Computed values

Crystal & Space group & System & Theory & Result & experimental value \\
\hline
hcp magnesium & - & pressure: 4 GPa & SCAN & DOS within ~0.2 eV of E$_F$ 0.364 states/eV per atom & - \\
WMo3O8 & Cmmm & - & DFT-PBE & ΔE$_f$ -1.92 eV per atom & - \\
Fe6CoNi5 & P4/mmm & +3% biaxial strain in the (001) plane, other dimensions held & DFT-PBEsol & net magnetic moment μ 1.69 μB/atom & - \\
Au$_3$Cu$_5$O$_4$ & #5 & - & DFT-PBEsol & electron band mass 1.56 m0 & - \\
SnO2 & Pccn & - & DFT (r2SCAN) & D$_{calc}$ 4.620 g/cm³; mean nearest-neighbour (NN) spacing 1.949 Å; a-axis lattice constant 5.775 Å; lattice parameter b 10.03 Å; c lattice constant 7.486 Å; mean bond length between the Sn site and its 4 nearest neighbours 1.983 Å & SnO2 (phase not stated): density 6950 kg/m³ (tetragonal) \\
NbMoN$_2$I$_2$ & #187 & - & PBE+D3(BJ) & average volume per atom 16.9 Å³ per atom & - \\
ReMoO$_6$ & #191 & - & DFT (r2SCAN) & calculated energy band gap 0.00 eV & - \\
D022 NbAl3 & I4/mmm & +0.75% shear strain between [110] and [001] & DFT (r2SCAN) & DOS within ~0.2 eV of E$_F$ 0.115 states/eV per atom; strain energy per atom 0.321 meV per atom; shear stress 0.869 GPa & - \\